GGA-PBE predicts that RuCoNiPt2Al5 [Amm2] has a net magnetic moment of 0.12 μB/atom.
SCAN gives the (010) surface of ZrPtSi [Pnma] (5.9 Å film) (remark: doubtful: it includes the strain energy of another functional's geometry) a surface energy of 2.46 J/m2.
HSE06 predicts that chalcopyrite-type zinc tin antimonide (110) (t_film = 9.0 Å) has a calculated band gap of 0.60 eV. When bulk ZnSnSb2 (chalcopyrite, I-42d) is measured, the band gap is 0.4 eV.
LDA gives a neutral missing Mo atom (next to 6 Se) in MoSSe [P6̄m2, #187] (24-atom supercell, elemental reference states) (remark: doubtful: it includes the strain energy of another functional's geometry) a formation energy of 5.28 eV.
LAK predicts that a (111)-oriented surface of C (carbon) [Fd3̄m, #227] (H-capped slab of thickness 16.5 Å) (remark: doubtful: it includes the strain energy of another functional's geometry) has a surface energy relative to the bulk and H2 molecules of -1.185 J/m².
GGA-PBE predicts that a two-dimensional structure of PdTa₂Te₂SSe₃ has a calculated band gap of 0.00 eV.
GGA-PBEsol gives a (112̄0) slab of AuPdSn₂ (thickness ≈ 8 Å, In substituted for the outermost Sn) a work function of 4.28 eV.
GGA-PBEsol predicts that In₂GaSb₃ (010) [Imm2, #44] (t_film = 6.8 Å) has a work function of 4.53 eV.